c-silicon, B substitutional, q = -1, defect density 1×10²⁰ cm⁻³, without phonon-carrier scattering by HSE06 (partly with r2SCAN force constants) + T-matrix and Boltzmann transport (remark: the same calculation in r2SCAN missed its lab check on dopants that give free carriers) => mean phonon-defect scattering rate from the mass change alone (1 THz) 0.0095 ns⁻¹, mean phonon-defect scattering rate from the mass change alone (1.5 THz) 0.049 ns⁻¹, mean phonon-defect scattering rate from the mass change alone (2 THz) 0.16 ns⁻¹, mean phonon-defect scattering rate from the mass change alone (3 THz) 1.1 ns⁻¹, mean phonon-defect scattering rate from the mass change alone (4 THz) 6.2 ns⁻¹, mean phonon-defect scattering rate from the mass change alone (6 THz) 25 ns⁻¹
the fifth intermediate in the aqueous cleavage of the Si-O bond of SiF3-OSi(NH2)3 (a cluster model of silicon oxynitride) by HF2⁻, 3 further explicit waters, etchant at 1 mol/L, associative path; at this point: adduct by B3LYP-D4/C-PCM => Si-O distance (bond to the leaving group) 1.778 Å
aqueous conversion of [Y(C6H4O2)(H2O)7]⁺ (capped square antiprismatic, singlet, ligand bound by 2 phenolic O) to [Y(C6H4O2)(H2O)5]⁺ (pentagonal bipyramidal, singlet, ligand bound by 2 phenolic O), balanced by liquid water; ligand, in any protonation state: catecholate by r2SCAN-D4/SMD//B3LYP-D4 with no outer waters (remark: not checked against measurements) => standard Gibbs energy change at 25 °C -8.1 kJ/mol
solid Ti(C13H21)Cl3 (C13H21 has SMILES CCCC[c-]1c(C)c(C)c(C)c1C), molecular crystal, space group Pbca, 8 formula units per primitive cell by rev-vdW-DF2 => mean Ti-Cl bond length 2.250 Å, mean Ti-C bond length 2.359 Å, shortest intermolecular Cl-H contact 2.69 Å, shortest intermolecular Cl-C contact 3.41 Å, shortest intermolecular H-H contact 2.28 Å, shortest intermolecular Ti-C contact 4.38 Å
gaseous Y(MeCp), name: (methylcyclopentadienyl)yttrium by binary-encounter-Bethe (BEB) theory on Hartree-Fock orbitals with an ωB97M-V threshold (remark: not checked against measurements; Hartree-Fock's electronic state may differ from DFT's; a ground state's spin is unsure) => electron-impact ionization rate coefficient (Maxwellian electrons, kT = 2 eV) 5.8e-15 m³/s, electron-impact ionization rate coefficient (Maxwellian electrons, kT = 3 eV) 2e-14 m³/s, electron-impact ionization rate coefficient (Maxwellian electrons, kT = 5 eV) 6.5e-14 m³/s, electron-impact ionization rate coefficient (Maxwellian electrons, kT = 10 eV) 2e-13 m³/s
one Ir atom on a free-standing trigonal-prismatic (1H) MoS₂ monolayer missing two adjacent S atoms from its upper face by HSE06+rVV10 on r2SCAN+rVV10 geometries (remark: not checked against measurements; the highest hop lies on one face, not in the crossing) => barrier to pass through the sheet from where it lands (from above) 3.48 eV, barrier to pass through the sheet from where it lands (from below) 1.29 eV
diamond-cubic germanium in Fd3̄m, Nb substitutional, net spin moment: 1 μB for charge 0, 2 μB for charge -1 by HSE (remark: such energies were too low in their lab check) => vertical emission energy if radiative (electron capture at charge 0) 0.61 eV, vertical photoionization energy (electron release from charge -1) 0.67 eV, vertical emission energy if radiative (hole capture at charge -1) 0.12 eV, vertical photoionization energy (hole release from charge 0) 0.19 eV
adlayer of EtCp on Ni-terminated δ-Ni2Si(100) (axes b < a < c), surface cell area 1.05 nm² by rev-vdW-DF2 (remark: not checked against measurements) => mean formation energy per adsorbate (1.0 per nm², against CH4(g) and H2(g)) 5.38 eV, mean formation energy per adsorbate (1.9 per nm², against CH4(g) and H2(g)) 5.49 eV, mean formation energy per adsorbate (2.9 per nm², against CH4(g) and H2(g)) 5.98 eV, mean formation energy per adsorbate (3.8 per nm², against CH4(g) and H2(g)) 6.36 eV, mean formation energy per adsorbate (4.8 per nm², against CH4(g) and H2(g)) 6.79 eV
clean, fully strained Si₀.₅Ge₀.₅(001)-2×1, lattice-matched in plane to Si (strain −2.0%), reaction SiH2Cl2(g) → SiHCl2* + H* (dissociative adsorption) at the two atoms of one dimer (bare Ge and bare Ge), 2.36 nm² surface cell by RPBE//r2SCAN+rVV10 (remark: r2SCAN+rVV10 missed its lab check on barriers; one random arrangement of the alloy) => activation barrier (from the adsorbed state) 0.72 eV, transition-state energy (relative to the separated reactants) 0.86 eV, reverse barrier 1.62 eV, overall barrier (largest rise from any state to a later one) 0.86 eV
the aqueous reaction H2O2 + Ge(SiH3)3(OSiH3) → H2O + Ge(SiH3)2(OSiH3)2, undissociated molecules at 1 mol/L in pure water, no explicit solvent by PBE0-D3(BJ)/SMD//B3LYP-D4 (remark: checked against only a few measurements) => Gibbs energy of reaction at 25 °C -415.9 kJ/mol
the gas-phase silylation SiH2I2 + Si2H6 → SiH3SiHI2 + SiH4 by r2SCAN-D4//ωB97X-D3(BJ) (remark: not checked against measurements) => activation enthalpy at 298 K (from separated reactants, singlet path) 224.4 kJ/mol
the gas-phase dissociation GaF2(OH) → GaF2 + OH by B2GP-PLYP-D3(BJ)//ωB97X-D3(BJ) (remark: not checked against measurements) => bond dissociation energy at 0 K 4.25 eV
reaction Ta(NH₂)₄(g) + e⁻ → Ta(NH₂)₃⁺(g) + NH₂(g) + 2e⁻ by PBE0-D3(BJ)//ωB97X-D3(BJ) (remark: not checked against measurements) => thermochemical threshold energy at 0 K 9.43 eV
monoclinic hafnium oxide in P2₁/c, Al dopant on a Hf site adjacent to interstitial F, charge -1, spin 1/2, about C1 symmetry, nucleus: Hf with 8 O at 2.04 to 2.33 Å, 2.22 Å from the atom with the most spin by HSE (remark: this charge is never the stable one; the isotropic part lacks core polarization) => principal ¹⁷⁷Hf hyperfine value (smallest in size) -20.9 MHz, principal ¹⁷⁷Hf hyperfine value (middle in size) -21.7 MHz, principal ¹⁷⁷Hf hyperfine value (largest in size) -23.0 MHz
reaction Rh(acac)3* + H* → Rh(acac)2* + Hacac* on Rh(211), Hacac: acetylacetone (enol), acac: acetylacetonate by rev-vdW-DF2 (remark: this method puts whole depositions too far uphill) => reaction energy (each species adsorbed separately) -2.03 eV
clean Cu(111) surface, reaction Hf(NMe2)4 → C8H23HfN4* + H* (by C-H scission; Hf(NMe2)4 = tetrakis(dimethylamido)hafnium) at a full inhibitor layer of (dimethylamino)dimethyl(octyl)silane (bound by SiMe2(nOct)(NMe2) → SiC12H28N* + ½ H2; 1.3 per nm²), in-plane cell area 1.48 nm², pressure of the gas 10 Pa by transition-state theory on r2SCAN+rVV10 (remark: not checked against measurements; an unconfirmed saddle; the inhibitors move aside, over an unknown barrier; with estimated vibrations) => Arrhenius activation energy of the reaction from the adsorbed state (250 °C) 1.28 eV, log10 of the prefactor of the reaction from the adsorbed state in s⁻¹ (250 °C) 9.9, log10 of the rate constant of the reaction from the adsorbed state in s⁻¹ (250 °C) -2.4, log10 of the reverse rate constant in s⁻¹ (250 °C) 12.9, log10 of the reaction probability per collision (250 °C) -15.6
ZB gallium arsenide, O dopant on an As site adjacent to a vacancy on the Ga sublattice, charge -1, spin 1/2, about Cs symmetry, nucleus: As with 4 Ga at 2.45 to 2.47 Å, 4.16 Å from the atom with the most spin, mean of 2 alike, the higher in isotropic coupling's size of 2 such by PBEsol on HSE06 geometries (remark: the isotropic part lacks core polarization; in a test radical the isotropic part was over 25% off the all-electron value) => isotropic ⁷⁵As hyperfine coupling a 9.25 MHz, axial ⁷⁵As hyperfine coupling b (A∥ = a + 2b) 10.3 MHz
F on O's site in amorphous In-Ga-Zn oxide (In:Ga:Zn = 3:1:1), Fermi level at the conduction band minimum, against ½F2 and ½O2 by HISS (remark: a learned potential made the glass; not checked against measurements; the sites that gave a value needn't be typical; some sites trap no further electrons; some of its traps are shallow in r2SCAN, and may ionise in a larger cell) => standard deviation over sites of the formation energy (charge -1) 0.73 eV
clean AlAs(110), band of the C-C stretch of CH3 bonded to C (mixed with the rock of CH3 bonded to C; one mode per cell) at the reacting site after the step AsH2C(CH3)3(g) → AsHC(CH3)3* + H* (at two bonded surface atoms (bare Al and bare As)), cell area 1.4 nm² by GGA-PBEsol (remark: the product may have lower forms) => harmonic wavenumber 813 cm-1
cubic C (carbon) in Fd3̄m, B substitutional, charge state -1, free-carrier scattering neglected, defect concentration 1 × 10²⁰ cm⁻³, T = 300 K, RTA by PBEsol (partly with r2SCAN force constants) + T-matrix and Boltzmann transport (remark: the same calculation in r2SCAN missed its lab check on dopants that give free carriers) => phonon frequency (below which 50% of the heat is carried) 12 THz, phonon mean free path (below which 50% of the heat is carried) 540 nm
O-vacancy defect near the interface of an amorphous Al₂O₃ film on amorphous InGa₃Zn₂O₈, 0.3 Å into the amorphous InGa3Zn2O8 from interface 1, total charge +1, reaction: H in the O vacancy → the vacancy + H on a nearby anion by r²SCAN (remark: one path at one site in one model; not checked against measurements) => forward barrier 1.66 eV, reverse barrier 1.75 eV, reaction energy (final less initial state) -0.09 eV
bixbyite indium oxide, vacancy on the In sublattice, 6-fold O-coordinated In site, mean distance 2.19 Å, total magnetic moment 2 μB for q = +1 and 1 μB for q = 0 by HISS (remark: the same atoms are lower as another defect; the host also self-traps holes; such values missed their lab check) => vertical emission energy if radiative (hole capture at charge 0) 0.17 eV, vertical photoionization energy (hole release from charge +1) 2.64 eV
orthorhombic NiSi (nickel monosilicide) in Pnma, freestanding 0.84-nm-thick (001)-oriented thin film, 12 atomic layers thick, terminated on each side by Si 0.59 Å above the next Ni plane before relaxation, ordered top-side H adsorption at 5.9×10¹⁴ atoms/cm² by r²SCAN => relaxed interlayer spacing (layers 1 and 2 from the top) 0.705 Å, relaxed interlayer spacing (layers 2 and 3 from the top) 0.619 Å, relaxed interlayer spacing (layers 3 and 4 from the top) 0.440 Å
cubic Al (aluminum) in Fm3̄m, freestanding 1.15-nm-thick (111)-oriented thin film, 5-layer slab by PBEsol on rescaled r2SCAN geometries => density of states at the Fermi level 0.434 states/(eV atom)
gas-phase reaction e + BrF → F⁺ + Br + 2e by r2SCAN-D4//ωB97X-D3(BJ) (remark: not checked against measurements) => thermochemical threshold energy at 0 K 20.06 eV
α-quartz silica, Mg dopant on a Si site adjacent to a Sn dopant on a Si site, net spin moment: 1 μB for charge +1, 0 μB for charge 0 by HSE (remark: it has rearranged away from the named sites; the same atoms are lower as another defect; such values missed their lab check) => relaxation energy (charge +1, from the geometry of charge 0) 1.61 eV, Huang Rhys factor (charge +1, from the geometry of charge 0) 49, effective phonon energy (charge +1, along the +1/0 configuration coordinate) 28 meV, relaxation energy (charge 0, from the geometry of charge +1) 1.93 eV, Huang Rhys factor (charge 0, from the geometry of charge +1) 48, effective phonon energy (charge 0, along the +1/0 configuration coordinate) 35 meV
Si₃₆N₂₂C₂₈H₅₄ model of a-SiCN:H at 39 at% H, reaction Si-C + HCl → Si-Cl + H-C of one molecule with one Si-C bond, initial state with the molecule next to the bond, one site chosen for a low-lying TS, bond length 1.92 Å, attacked Si neighbors: 2 N + 2 C, leaving C neighbors: 1 H + 3 Si, angles to the bond: 93°, 102°, 146° by r2SCAN+rVV10 (remark: the glass is a bond-switching model) => distance from the attacked Si to the leaving C 1.93 Å, distance from the attacked Si to the molecule's Cl 4.06 Å, distance from the molecule's Cl to the transferred H 1.29 Å, distance from the leaving C to the transferred H 2.72 Å
[Fe(HP₂O₇)(OH)(H₂O)₃]⁻ in aqueous solution, octahedral, sextet, ligand bound by 2 phosphoryl O, protonated at phosphoryl O; ligand, in any protonation state: pyrophosphate by B3LYP-D4/C-PCM with no outer waters => highest harmonic wavenumber 3824 cm-1
cuprite cuprous oxide, interstitial Ni, μi = μi(pure element) for every species by rev-vdW-DF2 with HSE06 band edges (remark: a lower state may be missing; not checked against measurements) => formation energy with Fermi level in mid gap 2.12 eV, most stable charge with Fermi level in mid gap 0.00 e
Ta(CH₃)I₄* dissociation to TaI₄* + CH₃* on Al₃Ta(110)-Al by rev-vdW-DF2 (remark: this method puts whole depositions too far uphill) => reaction energy (each species adsorbed separately) -1.02 eV
reaction C₂F₅I(g) + e⁻ → CF₂I⁻(g) + CF₃(g), parent molecule: pentafluoroiodoethane by CCSD(T)//ωB97X-D3(BJ) (remark: not checked against measurements) => thermochemical threshold energy at 0 K 1.41 eV
clean GaN(101̄0) with its in-plane lattice constants changed by +3.0%, neutral Al atom on Ga's site, 1.40 nm² surface cell by rev-vdW-DF2//r2SCAN+rVV10 (remark: r2SCAN+rVV10 missed its lab check) => segregation energy from the sixth atomic layer to the top atomic layer (negative if favourable) 0.36 eV, segregation energy from the sixth atomic layer to the second atomic layer (negative if favourable) -0.10 eV, segregation energy from the sixth atomic layer to the third atomic layer (negative if favourable) 0.06 eV, segregation energy from the sixth atomic layer to the fourth atomic layer (negative if favourable) 0.01 eV